## hydroxylated α-cristobalite SiO2(101) (single silanols, 4.9 OH/nm²), band of the O-H stretch of weakly hydrogen-bonded OH bonded to Si (the lower in wavenumber of 2 such; 2 modes per cell) at the reacting site before the step O-H* + HfBr4 → O-HfBr3* + HBr, cell area 1.6 nm²
r2SCAN+rVV10 results
remark: such values missed their lab check in r2SCAN+rVV10
harmonic wavenumber (intensity-weighted mean): 3696 cm-1
harmonic wavenumber with D in place of H: 2692 cm-1